Calculations on amorphous Si88Y12 oxide with r²SCAN (remark: a learned potential made the glass) yield a static dielectric constant of 5.159.

Calculations on glassy Ge15Te15S70 with r2SCAN+rVV10 (remark: a learned potential made the glass) yield a static dielectric constant of 8.78.